Rh(CO) adsorbed on the Rh(111) surface precovered with 9.9 × 10^14 AlCl/cm², A = 1.01 nm² by rev-vdW-DF2 (remark: the surface itself rearranges; the layer rearranges into a higher form than its reference, and a lower one may exist) → shortest Rh-Rh bond length at the adsorbate/surface interface 2.66 Å, r(Rh–C) within the adsorbate 1.87 Å, r(C–O) within the adsorbate 1.15 Å